Simulation summary

| Crystal | System | Theory | Net number of unpaired spins (1.8 Å apart) | Net number of unpaired spins (2 Å apart) | Net number of unpaired spins (2.2 Å apart) | Net number of unpaired spins (2.4 Å apart) | Net number of unpaired spins (2.6 Å apart) | Net number of unpaired spins (2.8 Å apart) |
|---|---|---|---|---|---|---|---|---|
| an isolated pair of neutral Ne and I atoms | lowest electronic state found, spin-unrestricted | scalar-relativistic r²SCAN | 1 | 1 | 1 | 1 | 1 | 1 |